Computed values

At the RPBE//rev-vdW-DF2 level, the reaction MoCp2Cl2* → MoCp2Cl* + Cl* on Mo(110) precovered with 9.1 NH per nm² (periodic surface cell of 1.75 square nanometres) (remark: the layer rearranges into a higher form than its reference, and a lower one may exist; an adsorbed state may be short-lived; the layer has a lower arrangement that the search missed; the reactant is unbound in this method, so this means little) shows an activation barrier from the adsorbed reactant of 0.09 eV. According to r²SCAN+rVV10//rev-vdW-DF2, the reaction HCOOH* → HCOO* + H* on Ru(0001) precovered with 1.9 chd per nm² (1.59 nm² cell, chd: 1,3-cyclohexadiene) (remark: the same calculation in rev-vdW-DF2 missed its lab check on clean surfaces' barriers) has an activation barrier from the adsorbed reactant of 0.10 eV and a reverse activation barrier from the separately adsorbed products of 1.63 eV. According to r²SCAN+rVV10//rev-vdW-DF2, the elementary step cyclo[CH2CH2CH2CH2CH]* → cyclo[CH2CH2CH2CHCH]* + H* on the Ir(100) surface (remark: the same calculation in rev-vdW-DF2 missed its lab check) has an activation barrier from the adsorbed reactant of 0.18 eV. According to optB88-vdW//rev-vdW-DF2, the elementary step Rh(CH3C(O)CHC(CH2)O)(CO)2* → Rh(CO)2* + CH3C(O)CHC(CH2)O* over the Rh(100) slab (remark: the same calculation in rev-vdW-DF2 missed its lab check) has an activation barrier from the adsorbed reactant of 0.41 eV.